Calculated properties

* hexagonal La₂O₃ (P3̄m1), Ge on the La site, charge 0, spin 1/2, about C3v symmetry, nucleus: La with 7 O at 2.36 to 2.76 Å, 3.91 Å from the atom with the most spin, mean of 6 alike: r2SCAN on HSE06 geometries (remark: this charge is never the stable one; the isotropic part lacks core polarization) ¹³⁹La isotropic hyperfine coupling constant 7.64 MHz, lanthanum-139 axial hyperfine parameter b (with A∥ = a + 2b) 1.33 MHz
* (Na, Ta) co-substituted perovskite BaTiO₃ (2 Na on Ba sites and 2 Ta on Ti sites per 8 formula units), single quasi-random supercell, zero stress: r2SCAN+rVV10 (remark: not checked against measurements) ΔE vs. 0.75 BaTiO₃ (perovskite) + 0.25 NaTaO₃ (perovskite) 100.1 meV per formula unit
* amorphous gallium zinc oxide with an atomic Ga:Zn ratio of 1:1, Zn atom (bonded to 4 O; 2.92 Å from the defect) at interstitial H (charge -1; as H on metal; nearest metals Ga at 1.5 Å, Zn at 2.8 Å, Zn at 2.9 Å, Ga at 3.1 Å and Ga at 3.2 Å): DFT (r2SCAN) (remark: not checked against measurements; a learned potential made the glass; usually not the lowest form at this charge; without the cell's charged background, about 0.2 eV higher per unit of positive charge; with the core hole its sign may differ) Zn 1s binding energy shift in the initial-state approximation, relative to the Zn mean in the pristine film -0.07 eV, initial-state Zn 1s core-level binding energy shift relative to the same atom in the defect-free structure -0.18 eV
* theta-Al₂O₃, H interstitial next to a H interstitial, charge -1, spin 1/2, about C1 symmetry, nucleus: O with 3 Al at 1.76 to 1.86 Å, 2.34 Å from the atom with the most spin: r2SCAN on HSE06 geometries (remark: this charge is never the stable one) electric quadrupole interaction constant eQV_zz/h of O-17 3.63 MHz, ∫(ρ↑ − ρ↓) dV over the atom's Voronoi cell 0.043 electrons